{"compound": "tetragonal Ag2InGaTe4(100) surface", "space_group": "I-4, No. 82", "method": "r2SCAN+rVV10", "remark": "perhaps lowered by a distortion", "γ_surf [J m⁻²]": 0.61}
{"compound": "hexagonal CaCdPb", "space_group": "P-62m, No. 189", "method": "r²SCAN", "total magnetic moment per atom [μ_B/atom]": 0.00}
{"compound": "LN-type zinc metastannate", "method": "the Wannier-Mott model (on r2SCAN's masses and permittivity)", "exciton binding energy Eb (Wannier–Mott model) [eV]": 0.151, "Wannier exciton Bohr radius aX [Å]": 11.1}
{"compound": "orthorhombic MgB4 (magnesium tetraboride)", "space_group": "Pnma, No. 62", "method": "r²SCAN", "theoretical E_gap [eV]": 0.45}
{"compound": "orthorhombic SrMg4Pd(012) surface", "space_group": "Pmma, No. 51", "method": "r²SCAN", "work function [eV]": 3.29}
{"compound": "ErAl3Ge3", "space_group": "R-3", "method": "Boltzmann equation in the hybrid HSE06", "remark": "without scattering by electrons; metallic, and in good metals electrons carry most of the heat; the lattice part leaves out scattering by electrons, so may be too high", "maximum-to-minimum directional phonon thermal conductivity ratio at 300 K from HSE06": 1.18, "HSE06 lattice thermal conductivity along the least conductive direction at 300 K [W/m·K]": 3.92, "average lattice thermal conductivity at 300 K from the Boltzmann transport equation (HSE06) [W/m·K]": 4.39}
{"compound": "Zr5Al3C", "space_group": "P63/mcm", "method": "r2SCAN, for the best-conducting or the mean polarisation", "remark": "above a zero of ε1 at 1.17 eV that is too damped to count", "lowest plasmon energy for the most conductive or the average polarisation [eV]": 16.25}
{"compound": "PbIn2Te2Se2", "space_group": "Cccm", "method": "r2SCAN+rVV10", "formation energy per atom [eV/atom]": -0.53}